First-principles data

formula & system & functional & remark & result \\
\hline
amorphous InGaZnO4 of low density (4.75 g/cm³) & O atom (bonded to 1 In, 1 Ga and 1 Zn; 3.05 Å from the defect) at an O vacancy holding one H (charge -1; as H on metal; the missing O was bonded to 2 In, 1 Ga and 1 Zn; nearest metals Ga at 1.7 Å, Zn at 2.6 Å, In at 2.6 Å, In at 3.0 Å and Zn at 3.4 Å) & LAK on r2SCAN geometries & such values missed their lab check; a learned potential made the glass; it may ionize in a larger cell; metals trap two of the electrons, and in HSE06 such forms are almost never as stable as charge +1; includes a lasting rearrangement of the glass & electric quadrupole coupling constant C_Q of the O-17 nucleus 4.30 MHz \\
amorphous 1:3:2 indium-gallium-zinc oxide & O atom (bonded to 2 Ga and 1 Zn at 1.81 to 2.07 Å) (the higher in coupling of 2 such), defect-free, melt-quenched sample 7 & r2SCAN with semicore states & such values missed their lab check; a learned potential made the glass & electric quadrupole coupling constant C_Q of the O-17 nucleus 5.33 MHz \\
amorphous InZnO_x (In/Zn = 1/5) & O atom (bonded to 1 In and 3 Zn; 3.65 Å from the defect) at an O vacancy (charge 0; the missing O was bonded to 4 Zn; nearest metals Zn at 1.7 Å, Zn at 1.9 Å, Zn at 2.1 Å, Zn at 2.8 Å and Zn at 2.9 Å) & r²SCAN & such values missed their lab check; a learned potential made the glass; it may ionize in a larger cell & electric quadrupole coupling constant C_Q of the O-17 nucleus 4.07 MHz; quadrupolar asymmetry parameter η$_Q$ 0.46 \\
amorphous 2:2:1 indium-gallium-zinc oxide & O atom (bonded to 1 In, 1 Ga and 1 Zn at 1.83 to 2.13 Å), defect-free, melt-quenched sample 8 & LAK on r2SCAN geometries & such values missed their lab check; a learned potential made the glass & electric quadrupole coupling constant C_Q of the O-17 nucleus 5.52 MHz \\
amorphous In-Zn oxide (In:Zn = 1:1) & O atom (bonded to 2 In and 2 Zn at 2.09 to 2.13 Å), defect-free, quenched sample 3 & r2SCAN with semicore states & such values missed their lab check; a learned potential made the glass & electric quadrupole coupling constant C_Q of the O-17 nucleus 3.21 MHz \\
amorphous In-Ga-Zn oxide (In:Ga:Zn = 2:1:2) & O atom (bonded to 1 In and 2 Zn at 1.87 to 2.08 Å), defect-free, quenched sample 4 & LAK on r2SCAN geometries & such values missed their lab check; a learned potential made the glass & electric quadrupole coupling constant C_Q of the O-17 nucleus 3.95 MHz \\
amorphous 4:2:3 indium-gallium-zinc oxide & O atom (bonded to 4 In; 3.91 Å from the defect) at interstitial H (charge -1; as H on metal; nearest metals In at 2.0 Å, In at 2.0 Å, In at 2.3 Å, Zn at 3.0 Å and Zn at 3.0 Å) & r²SCAN & such values missed their lab check; a learned potential made the glass; usually not the lowest form at this charge; includes a lasting rearrangement of the glass & electric quadrupole coupling constant C_Q of the O-17 nucleus 2.26 MHz; quadrupolar asymmetry parameter η$_Q$ 0.36 \\
amorphous InGaO_x (In/Ga = 3/1) & O atom (bonded to 2 In and 1 Ga; 3.63 Å from the defect) at interstitial H (charge -1; as a hydroxyl; nearest metals In at 2.6 Å, In at 2.8 Å, In at 2.8 Å, In at 2.9 Å and Ga at 3.0 Å) & HSE06 on r2SCAN geometries & such values missed their lab check; a learned potential made the glass; the structure isn't a minimum in HSE06; it may ionize in a larger cell; metals trap two of the electrons, and in HSE06 such forms are almost never as stable as charge +1; includes a lasting rearrangement of the glass & electric quadrupole coupling constant C_Q of the O-17 nucleus 5.04 MHz \\